Calculated properties

r2SCAN+rVV10 predicts that the reaction C(CH3)3* → H* + CH2C(CH3)2(g) (β-hydride elimination; the group's β H atom goes to a surface P atom that is bonded to its site) at the two atoms of one dimer (In-C(CH3)3 and bare P) on otherwise clean (2×4)-reconstructed (001) surface of InP with mixed dimers (2.77 nm² surface cell) has a length of the new H-P bond in the product of 1.42 Å.